## W$_2$V (Fmmm, No. 69)
LDA+SOC results
calculated band gap: 0.00 eV

## LiGaSe2 (R3m), +3.6% shear strain between [1-100] and [0001]
PET-OMAD-S (machine-learned potential) results
remark: without LO-TO splitting
highest zone-center phonon frequency: 435 cm⁻¹

## CoNi2Al2 (Imm2)
PBE results
density of states within about 0.2 eV of the Fermi level: 0.958 states/eV per atom

## Li2TaNbO6 (R-3), at 7.5 GPa
PET-OMat-S (machine-learned potential) results
volume: 10.4 Å³ per atom

## Ge4Si3C3 (R3m)
GFN1-xTB (tight binding) results
volume: 16.9 Å³ per atom

## B4 ZnO
PBE+D3(BJ) results
remark: doubtful: it includes the strain energy of another functional's geometry
formation energy: -1.43 eV per atom
lab value: formation enthalpy = -83.7 kcal/mol, or -1.81 eV/atom (zincite, 298 K)

## CuAu-ordered GaAlAs2 (P-4m2)
RPBE results
bulk modulus: 60 GPa

## Ge$_2$InSbTe$_5$ (P3m1, No. 156), +1% uniaxial strain along [11-20]
rev-vdW-DF2 results
lattice constant a: 4.243 Å
lattice constant c: 17.16 Å
density: 6.290 g/cm³
mean distance to the nearest neighbour: 2.932 Å
shortest distance from In to its first shell of neighbours: 2.931 Å
longest distance from In to its first shell of neighbours: 3.141 Å
lab value: unstrained Ge2InSbTe5 (trigonal, P-3m1): density = 6.4356 g/cm³ (X-ray density from lattice parameters)